First-principles data

Calculations on BiNaSSe (space group R3m, No. 160) with DFT (LDA) (remark: doubtful) yield a hole mass (harmonic mean over directions) of 0.719 m_e.
With DFT (r2SCAN), we obtain for Na2AuCuSe2 (space group C2/m) (remark: doubtful: two programs disagree under PBEsol) a mean electronic relative permittivity of 6.706 and a long-wavelength refractive index (mean over directions) of 2.590.
With DD-RSH-CAM, we obtain for ZnRb₄Sb₂ (space group R3̄m, No. 166) a calculated band gap of 1.78 eV.
With MS0, we obtain for OsCsF₆ (space group R3̄, No. 148) a volume of 18.1 Å³ per atom.
With DFT (LDA), we obtain for InAg₂BSe₄ (space group I4̄, No. 82) an energy of formation of -0.20 eV per atom.
Calculations on Ru₃ZrB (space group Pm3̄m, No. 221) with rev-vdW-DF2 yield a density of states within about 0.2 eV of the Fermi level of 0.529 states/eV per atom.
Calculations on TiSi₃C₄ (space group Pmm2, No. 25) ((001) biaxial strain, ε = +1%) with DFT (r2SCAN) yield an energy relative to the unstrained cell of 2.391 meV/atom and a mean in-plane stress, positive in tension of 3.436 GPa.
With PET-MAD-S 1.6+D3(BJ) (machine-learned potential), we obtain for As2OSeS (space group P1) (-2.4% biaxial strain in the (010) plane) (remark: without LO-TO splitting) a top optical phonon of 703 cm⁻¹.
Calculations on PbBr₃ (space group C2/m, No. 12) ([100]–[010] shear strain: +1.12%) with hybrid DFT (HSE06) yield a calculated smallest direct gap of 2.907 eV.
Calculations on Mg₆Te₅S (space group Pm, No. 6) with PBEsol+D3 (remark: doubtful: it includes the strain energy of another functional's geometry) yield an energy of formation of -0.89 eV per atom.
Calculations on D022 Pd₃Ta ((001) biaxial strain, ε_∥ = +3%, ε_⊥ = 0) with DFT (PBEsol) (remark: without LO-TO splitting) yield a top optical phonon of 184 cm⁻¹.
With DFT (r2SCAN), we obtain for CdSrCs₂Cl₆ (space group Fm3̄m, No. 225) ((110) biaxial strain, ε_∥ = +1.6%, ε_⊥ = 0) an energy relative to the unstrained cell of 3.216 meV/atom and a mean in-plane stress, positive in tension of 0.951 GPa.
With DFT (PBEsol), we obtain for Ga₂InPSb₂ (space group I4̄m2, No. 119) (remark: doubtful) a lattice thermal conductivity along the c axis at 300 K of 6.174 W/(m K).
With hybrid DFT (HSE06), we obtain for Ti₃N₄ (space group R3̄m, No. 166) a mean electron mass of 0.37 electron masses.
Calculations on Ga₂Sr₃S₆ (space group I4/mmm, No. 139) with SevenNet-0 (machine-learned potential) (remark: without LO-TO splitting) yield a top optical phonon of 388 cm⁻¹.
Calculations on CdMg2S2Se (space group Imm2) with DFT (PBEsol) yield a bulk modulus of 55 GPa.